DFT results

rev-vdW-DF2//r²SCAN+rVV10 predicts that the reaction Mo(PhEt)2 → Mo(PhEt)* + PhEt (Mo(PhEt)2 = bis(ethylbenzene)molybdenum) on amorphous SiO2 with 4.1×10¹⁴ OH/cm² (1.45 nm² cell) (remark: not checked against measurements; one patch of a glass that a learned potential made; the slab has a lower form) has a reaction energy to the fully separated products, referenced to the separated reactants of 1.64 eV.